Calculated properties

Q: What does DFT-r2SCAN give for a (1 0 1)-oriented surface of Ca3Ni4Ge4 (calcium nickel germanide) [No. 71] (no spin)?
A: The work function is 2.77 eV.

Q: What does RPBE give for a (0001)-oriented surface of Co3Al4 intermetallic [No. 166]?
A: The adsorption energy of whole N2 in RPBE is -0.39 eV.

Task: estimate the DFT-r2SCAN result for Hf3O3N2 [No. 63].
Answer: computed band gap 3.73 eV

Q: What does the study of adsorption in HSE06 (starting from r2SCAN's structures) give for a (1 3 0)-oriented surface of YPdAu intermetallic [No. 63]?
A: The adsorption energy of C by HSE06 is 3.718 eV, the adsorption energy of CH3 by HSE06 is 0.52 eV and the adsorption energy of C less that of CH3 by HSE06 is 3.20 eV.

Q: What does DFT-HSE06 give for Cu16Fe8SbSi7Se32 [No. 5]?
A: The computed band gap is 0.56 eV.

Q: What does r2SCAN+rVV10 give for Th5Ge3 (thorium germanide) [No. 193]?
A: The net moment is 0.00 μB per atom.

Task: estimate the r2SCAN (on a learned potential's structures, which DFT didn't relax again where its forces were small, with any size correction from that potential's own relaxations) result for Zr3WN6 [Cmc21].
Answer: migration barrier for interstitial Cu along the easiest path 1.012 eV

Task: estimate the r2SCAN+U result for FeTiO3 (iron titanium oxide) [No. 9].
Answer: density 4.79 g/cm³ and energy above competing phases 25 meV/atom
When FeTiO3 (ilmenite, R-3) is measured, the density is 4.79 g/cm³ (298 K, X-ray density).

Task: estimate the PBE0 result for Ca2Ga2O2Se3 [No. 164].
Answer: volume 22.1 Å³ per atom

Task: estimate the DFT-r2SCAN result for Sc8Sb4S3 [C2/m].
Answer: computed band gap 0.00 eV

Q: What does r2SCAN+rVV10 give for ZrMoGe [Pnma]?
A: The volume is 17.3 Å³ per atom.

Task: estimate the DFT-r2SCAN result for Mg2ZnSe2S [No. 36].
Answer: electronic permittivity by r2SCAN 4.63

Task: estimate the r2SCAN+rVV10 result for Hf2CuGa3 [Cm].
Answer: shear modulus 75 GPa and Young's modulus 191 GPa

Task: estimate the PBEsol's harmonic phonons, and in part a learned potential's expansion of a structure that it relaxed and DFT didn't result for LaYO2(O2) [No. 8].
Answer: zero-point shift of the gap -1153 meV, shift of the gap at 300 K from the static crystal's -1352 meV and change of the gap with temperature near 300 K -1.289 meV/K

Task: estimate the r2SCAN+rVV10 result for CdSiAsP [Cc].
Answer: bulk modulus 78 GPa

Q: What does r2SCAN+rVV10 give for a (1 1 0)-oriented surface of Ga2Te3 (gallium telluride) [No. 9] (remark: may be polar)?
A: The surface energy is 0.54 J/m².

Q: What does DFT-r2SCAN give for the (100) surface of Ag2HgSiSe3S [P1]?
A: The surface energy is 0.28 J/m².

Task: estimate the DD-RSH-CAM result for CaMg3O4 (calcium magnesium oxide) [No. 65].
Answer: computed excess of the least direct gap over the band gap by DD-RSH-CAM 0.00 eV

Q: What does a learned potential, on slabs that it relaxed and DFT didn't give for La15Ni8O32 (lanthanum nickel oxide) [No. 8]?
A: The mean surface energy of the equilibrium shape, from slabs that a learned potential relaxed and DFT didn't is 1.346 J/m², the share of the equilibrium shape on its main form of face, from slabs that a learned potential relaxed and DFT didn't is 17 %, the flatness of the equilibrium shape, from slabs that a learned potential relaxed and DFT didn't is 1.03, the elongation of the equilibrium shape, from slabs that a learned potential relaxed and DFT didn't is 1.04 and the sphericity of the equilibrium shape, from slabs that a learned potential relaxed and DFT didn't is 0.95.

Q: What does r2SCAN+rVV10 give for Bi2SeS5 [No. 63]?
A: The energy of formation is -0.07 eV per atom.

Q: What does the study of a defect (r2SCAN, against HSE06's band edges, with one trapped carrier's self-interaction removed) give for Na on Y's site in orthorhombic YF3 [Pnma]?
A: The defect's formation energy in mid-gap, under the growth that favours it is -2.89 eV.

Task: estimate the DFT-r2SCAN result for the (100) surface of TaPt3 [Pmmn].
Answer: work function 5.08 eV

Q: What does DFT-r2SCAN give for CdSnSb2 (cadmium tin antimonide) [No. 122] (face: (0 0 1))?
A: The share of the equilibrium shape on {001} is 0.0 %.

Q: What does DFT-r2SCAN give for BiRuO5 (bismuth ruthenium oxide) [No. 1]?
A: The bulk modulus is 22 GPa.

Q: What does DFT-r2SCAN give for the (121) surface of TaNbO4 [I41/a]?
A: The surface energy is 1.44 J/m².

Q: What does DFT-HSE06 give for AgZn2BO4 [No. 31]?
A: The computed band gap is 2.43 eV.

Task: estimate the PET-MAD, by classical dynamics result for Ca4Ni3(CN)2C [No. 12] (temperature: 1600).
Answer: mean linear thermal expansion from 300 K to 1600 K in dynamics under a universal potential 16.5 10⁻⁶/K

Task: estimate the DFT-r2SCAN result for a (0 1 1)-oriented surface of Ti3InO (titanium indium oxide) [No. 63].
Answer: surface energy 1.78 J/m²

Task: estimate the DFT-r2SCAN result for Sc2CuSi (scandium copper silicide) [No. 11].
Answer: volume 18.1 Å³ per atom

Task: estimate the DFT-r2SCAN result for Pd4Ag4Au [I4/mmm].
Answer: net moment 0.00 μB per atom

Q: What does DFT-r2SCAN give for the (001) surface of Ba2NbO4 [I4/mmm] (remark: on (001), next to Ba and O)?
A: The barrier to splitting gaseous H2 in r2SCAN is 0.254 eV and the transition-state energy for splitting H2 in r2SCAN is 0.25 eV.

Task: estimate the r2SCAN+rVV10 result for YRh2 intermetallic [No. 194].
Answer: shear modulus 58 GPa and Young's modulus 156 GPa